Simulation summary

With hybrid DFT (HSE06), we obtain for In7Sn2 [No. 162] (+0.8% biaxial strain in the (11-20) plane) a calculated band gap of 0.00 eV.

With DFT (r2SCAN), we obtain for CdPbN2 [No. 122] (remark: without LO-TO splitting) a highest zone-center phonon of 544 cm⁻¹.

With DFT (r2SCAN), we obtain for LiCrBr4 [No. 82] a formation energy of -1.18 eV per atom.

With DFT-PBEsol, we obtain for Ti3Zr [No. 65] (remark: doubtful) an electron-phonon coupling constant λ of 1.575 and an electrons' mean free path at 300 K of 1.231 nm.